{"formula": "Ge2SSe3Y6", "sg": "P-1", "xc": "vdW-DF-C09", "density of electronic states g(E) within roughly 0.4 eV on either side of the Fermi level [states/eV per atom]": 0.293}